Computed values

formula & space group & case & method & remark & result \\
\hline
Y2Si2O7 (amorphous) & - & reaction Y-O + NH3 → Y-NH2 + H-O of one molecule with one Y-O bond, at one 2.26 Å bond picked for a low transition state and for a low product, with the attacked Y bonded to 8 O, and the leaving O to 1 Si and 2 Y at angles of 98° and 141° to the bond & PBE0-D3(BJ) on r²SCAN+rVV10 geometries & a learned potential made the glass; the attacked bond doesn't fully break & calculated transition-state band gap at Γ 6.18 eV; calculated zone-center band gap of the reacted supercell 5.89 eV \\
F-43m InSb host with zinc incorporated at 6.25% of the indium lattice positions (9.0×10²⁰ cm⁻³) & - & periodic array of neutral dopants, at the undoped r2SCAN+rVV10 lattice, no spin-orbit coupling & LAK on r²SCAN geometries & not checked against measurements & calculated host bandgap before doping 0.350 eV \\
reaction N2H4* → 2 NH2* on Mo(110) precovered with 1.1 PhMe per nm² & - & 1.75 nm² cell & r²SCAN+rVV10//rev-vdW-DF2 & the same calculation in rev-vdW-DF2 missed its lab check on clean surfaces' barriers & ETS − EIS, with the adsorbed reactant as initial state 0.37 eV; reverse barrier height, Eb,rev, from products at infinite separation on the surface 3.20 eV \\
Si(001)-(2×1):H at −3.0% in-plane strain & - & neutral Al atom on Si's site, 2.22 nm² cell & r²SCAN+rVV10 & - & change in the cell's outward dipole (with Al in the sixth atomic layer, from the slab with Al in the ninth atomic layer) -0.03 e Å; change in the cell's outward dipole (with Al in the top atomic layer, without that site's H, from the slab with Al in the ninth atomic layer) 0.10 e Å \\
polar Pca2₁ HfO2 with cation-site fractions of 3.12% Sc and 3.12% P & - & stress-free, one quasi-random Hf30ScPO64 cell, uniform polarization reversal with oxygen crossing the cation planes, through Pbcm & r2SCAN & not checked against measurements & ferroelectric switching barrier 181.7 meV per formula unit; E_reversed − E_initial (dopants fixed in place) 0.6 meV per formula unit; Ps along c (ΔP/2) 75.7 μC/cm² \\
fragmentation of adsorbed CH2NH into CH2 and NH adspecies on Al-terminated NiAl(100) & - & - & rev-vdW-DF2 & this method missed its lab check & ETS − EIS, with the adsorbed reactant as initial state 1.43 eV; apparent activation energy relative to the gas-phase reactant -1.41 eV \\
ruthenium on the boron site in freestanding monolayer h-BN & - & - & rev-vdW-DF2 & depends on the cell's size; a lower bound, as the guest's own compounds aren't counted; not checked against measurements & neutral defect formation energy under B-rich conditions, with μ_Ru referenced to hcp Ru 7.81 eV; neutral defect formation energy under N-rich conditions, with μ_Ru referenced to hcp Ru 5.26 eV \\
SiH2Cl2* on TaSi2(10-12) (Si-terminated) with 6.5 I per nm² pre-adsorbed & - & 1.53 nm² cell & rev-vdW-DF2 & the surface itself rearranges; an adsorbed state may be short-lived; it may split as it lands; the search may have missed a lower arrangement of the layer & Bader net charge Q_ads -0.02 e; work function shift upon adsorption -0.10 eV; highest harmonic vibrational frequency of the adsorbate 2217 1/cm \\
polar o-HfO2 with 6.25% of the cations replaced by Gd and 1.56% of the O sites left vacant as compensation & - & (111) film at +1% biaxial strain, one quasi-random Hf30Gd2O63 cell, uniform polarization reversal with the polar and spacer layers swapping roles & LDA & not checked against measurements & E_reversed − E_initial (dopants fixed in place) 17.5 meV per formula unit; Ps along c (ΔP/2) 48.8 μC/cm² \\
clean AlAs(001)-c(4×4)β & - & reaction GaCl(g) → GaCl* (adsorption of a growth species), 1.28 nm² cell & rev-vdW-DF2//r²SCAN+rVV10 & not checked against measurements; a bond of the slab itself opens & E_adsorption (negative means bound) -0.78 eV \\
α-cristobalite SiO2(101) with 4.9 single silanols per nm² & - & V atom (in ClH2NOV; bonded to O, N and Cl, and to O of the surface) of the adsorbed product of the step O-VOCl2* + NH3 → O-VOCl(NH2)* + HCl (earlier: VOCl3 binds at O-H and loses Cl as HCl), coverage 0.61 per nm² & PBEsol ΔSCF on r²SCAN+rVV10 geometries & its lab check passed, but had no case like this; its calibration, in a metal, may not carry over; the product may have lower forms; less sure, as electrons probably drifted into a level that the hole pulls down; less sure for a transition metal in a compound & V 2p3/2 core-level binding energy (CLBE, from the surface's pre-adsorption vacuum level, aligned to one measured peak) 522.68 eV \\
the reaction CH2CHN(CH2)CH2* → CH2CHNCH2* + CH2* on Al-terminated Ni2Al3(10-11) & - & - & r²SCAN+rVV10//rev-vdW-DF2 & the same calculation in rev-vdW-DF2 missed its lab check & ETS − EIS, with the adsorbed reactant as initial state 1.75 eV \\
(2×1)-reconstructed Ge(100) with OH/H-capped dimers (one of each per dimer, every OH on the same side of the row) after OH→Cl exchange of 2.3 per nm² & - & removal of one surface atom as GeCl(g), 1.28 nm² cell & r²SCAN+rVV10 & not checked against measurements; an upper bound & E_removal (easiest site found, any ligands from the surface) 4.87 eV \\
WC (tungsten monocarbide) & P-6m2 & one P atom captured by the W monovacancy, P next to 3 C and 1 W, including the vacancy's formation, P taken from P2 gas, removed W referred to the pure element & r²SCAN+rVV10 on rescaled r²SCAN geometries & not checked against measurements & dissolution energy neglecting zero-point vibrations 4.59 eV; E_sol incl. r2SCAN ZPE 4.61 eV \\
polar o-ZrO2 with 6.25% of the cations replaced by Ga and 1.56% of the O sites left vacant as compensation & - & clamped to the polar phase's (001) plane at 0% biaxial strain, in its own lowest orientation, one quasi-random Zr30Ga2O63 cell & PBEsol & not checked against measurements & energy difference from the polar Pca2_1 film, E − E_film(Pca2_1) 0.0 meV per formula unit \\
a single F adatom on bare CoSi2(111), ending in a Si-Co-Si trilayer & - & - & RPBE & not checked against measurements & Eb of the adatom relative to the free atom (negative = bound) -4.414 eV \\
an extra Ta atom in organosilicate glass (SiCOH) with two methyl groups to three Si & - & charge 0, mean over cells & HSE06 on r²SCAN geometries & not checked against measurements; the glass is a bond-switching model; charge or spin leaves the guest in some cells; a saddle is unconfirmed; a lower path may be missing; an electronic state is unsure & diffusion barrier for 10 Å of travel starting at the global-minimum site 5.76 eV \\
initially bare Al(110), then modified (added Br: 2.2 per nm²) & - & recoil ejection of Br from the surface, kick along the outward normal to the Br atom, which has 1 Br-Al bond to the surface and is outermost, 0.90 nm² cell at 0 K, one trajectory after a recoil of 3.346 eV, the departing fragment being the kicked atoms with any ligands that hung on them, less any that have broken away & r²SCAN molecular dynamics & - & Δz_frag at t = 21.57 fs 0.58 Å; Δz_frag at t = 40.65 fs 1.01 Å; Δz_frag at t = 71.81 fs 1.53 Å; Δz_frag at t = 124.84 fs 2.03 Å; Δz_frag at t = 156 fs 2.52 Å; Δz_frag at t = 239.95 fs 3.02 Å \\
galena (PbS) & Fm-3m & Nb on Pb's site, with the pure elements as reservoirs & r²SCAN+rVV10 with HSE06 band edges & not checked against measurements & ΔHf (EF = E_VBM + Eg/2) -0.64 eV; most stable charge state with the Fermi level at midgap 3 e \\
CH4/α-Al2O3(1-102) (clean surface) & - & coverage 0.82 per nm², intact & r²SCAN+rVV10 & - & deformation energy of the substrate 0.03 eV; adsorbate contribution to the deformation energy 0.02 eV; E_int between the deformed adsorbate and surface -0.36 eV; nonlocal dispersion contribution to the adsorption energy -0.14 eV; change in zero-point energy upon adsorption 0.05 eV; highest harmonic wavenumber of the adsorbate 3159 1/cm \\
Si(CH3)(OH)2-OSiH3 + H2O reaction (aqueous, H3PO4-assisted, Si-O cleavage, low-k OSG cluster model) & - & 3 further explicit waters, etchant at 1 mol/L, associative path & ωB97M-V/C-PCM//B3LYP-D4 & this method missed its lab check; a structure keeps a stray imaginary mode & G(product complex) − G(separated reactants) at 25 °C 31.3 kJ mol⁻¹ \\
the gas-phase protolysis YCl3 + CH3CH(CH3)OH → Y(CH3CH(CH3)O)Cl2 + HCl & - & - & r²SCAN-D4//ωB97X-D3(BJ) & the same calculation in ωB97M-V missed its lab check on transition metals' reaction enthalpies & 298 K reaction enthalpy 28.4 kJ mol⁻¹ \\
gas-phase dissociative ionization e⁻ + Ru(NH2)(hfac)(CO)2 → Ru(NH2)(hfac)(CO) + CO⁺ + 2 e⁻ & - & hfac: hexafluoroacetylacetonato & PBE0-D3(BJ)//ωB97X-D3(BJ) & not checked against measurements; a ground state's spin is unsure & 0 K thermochemical limit for the reaction 15.56 eV \\
acetylacetone (enol) adsorbed on bare tetragonal SrTiO3(001), TiO2-ended & - & coverage 0.83 per nm², intact & HSE06-D3//r²SCAN+rVV10 & the real surface's reconstruction is left out; at best metastable, as a reacted form is lower in r2SCAN+rVV10 & adsorption energy (negative if bound) -1.79 eV \\